First-principles data

r²SCAN on HSE06 geometries gives the C_O–Be_Ga pair in β-gallium oxide (charge 0, spin 1/2, on the Ga site with 4 O at a mean 1.84 Å and the O site with 3 Ga at a mean 1.87 Å, about C1 symmetry, nucleus: Ga with 4 O at 1.92 to 2.19 Å and 1 C at 1.99 Å, 1.99 Å from the atom with the most spin) (remark: this charge is never the stable one) a ⁶⁹Ga quadrupolar coupling constant C_Q of -44.3 MHz and a Voronoi spin population of the atom of 0.002 electrons.